a-InGaZnO4, O atom (bonded to 1 In and 3 Zn; 3.12 Å from the defect) at an O vacancy (charge +2; the missing O was bonded to 1 Ga and 3 Zn; nearest metals Zn at 2.1 Å, Zn at 2.6 Å, Zn at 2.7 Å, Ga at 2.9 Å and In at 3.5 Å) | DFT-r2SCAN (remark: such values missed their lab check; a learned potential made the glass) | quadrupole coupling C_Q of ¹⁷O: -1.76 MHz | field-gradient asymmetry η: 0.85